First-principles data

- Y<sub>3</sub>IrAu<sub>2</sub>In<sub>3</sub> intermetallic [P-62m]: r2SCAN stiffness matrix element C<sub>11</sub> 157 GPa, stiffness matrix element C<sub>12</sub> 72.9 GPa, stiffness matrix element C<sub>13</sub> 82.6 GPa, stiffness matrix element C<sub>33</sub> 119 GPa, stiffness matrix element C<sub>44</sub> 55.4 GPa
- YNiZn intermetallic [Pnma]: r2SCAN stiffness matrix element C<sub>11</sub> 135 GPa, stiffness matrix element C<sub>12</sub> 78.0 GPa, stiffness matrix element C<sub>13</sub> 59.7 GPa, stiffness matrix element C<sub>22</sub> 123 GPa, stiffness matrix element C<sub>23</sub> 93.6 GPa, stiffness matrix element C<sub>33</sub> 136 GPa